Computed values

Compound & System & Theory & Remark & Result \\
\hline
oxygen vacancy near the Si₄O₅N₂/Si(001) interface & 4.3 Å from interface 1 in a-Si₄O₅N₂, coordinated by 2 Si & HSE06 hybrid DFT & one site in one model; this method missed its lab check & isotropic Si-29 hyperfine coupling constant of the atom with the largest spin density, charge state +1 -1085.4 MHz \\
formation of cyclo[C(CH₂CH₃)CH₂CH₂CHCHCH]* and H* from cyclo[C(CH₂CH₃)CH₂CH₂CH₂CHCH]* on the Ru(0001) facet & - & harmonic transition-state theory on r2SCAN+rVV10//rev-vdW-DF2 & the same calculation in rev-vdW-DF2 missed its lab check on barriers & log10(kf/s⁻¹) at 200 °C 8.2; log10(kf/s⁻¹) at 300 °C 9.1; log10(kf/s⁻¹) at 400 °C 9.8; base-10 logarithm of the per-site reverse rate constant in s⁻¹ at 300 °C and unit coverages 4.7 \\